Calculated properties

Task: estimate the PBEsol result for a two-dimensional crystal of HfSn2Te3S2Se.
Answer: ΔE_f -0.51 eV atom⁻¹

Task: estimate the MACE-MPA-0 (machine-learned potential) result for Ru2Pt [Immm].
Answer: ΔE_f 0.03 eV atom⁻¹

Q: What does SevenNet-0+D3(BJ) (machine-learned potential) give for ordered Sb2Se0.75S2.25 [Pm, #6]?
A: The ΔE_f is -0.37 eV atom⁻¹.

Task: estimate the MACE-MPA-0+D3(BJ) (machine-learned potential) result for Mg2ZnCl6 [C2/m, #12].
Answer: ΔE_f -1.82 eV atom⁻¹